Within HSE06@PBE, a (110)-oriented surface of BeZnO2 in I-42d (film thickness 7.6 Å) is found to have a computed lowest direct bandgap of 4.573 eV.